Task: estimate the revTPSS result for Co2Ni2PdSi10 [Imm2, no. 44] (remark: doubtful: it includes the strain energy of another functional's geometry).
Answer: excess enthalpy over a mechanical mixture of Immm Co2Ni3Si10 and Immm Co2Pd3Si10 9.324 meV atom⁻¹